DFT results

largely disordered LuTi on an a-Al2O3 substrate, interfacial oxygen 2 nm⁻² by r2SCAN (remark: a learned potential made the glass) => work function of the metal surface exposed by separating the interface 3.277 eV, work per unit area to separate the interface without relaxation 4.534 J m⁻²